Simulation summary

B2 AlPt [Pm$\bar{3}$m, cubic] | PBE | average volume per atom 14.7 Å3/atom
monoclinic Pb$_{5}$S$_{4}$Se$_{2}$Sn [C2/m, monoclinic], -3% uniaxial strain along [010] | PET-OMAD-S (machine-learned potential) | average volume per atom 26.0 Å3/atom
monoclinic PdPtS$_{2}$Se$_{2}$ [P2$_{1}$/c, monoclinic], +1.6% biaxial strain in the (001) plane | PBE (remark: doubtful: it relaxed to a cell whose proportions differ from the given one's by over 8%) | average volume per atom 24.4 Å3/atom
trigonal AgBr$_{2}$K [P$\bar{3}$m1, trigonal], at 3 GPa | PET-OMat-S (machine-learned potential) | average volume per atom 27.5 Å3/atom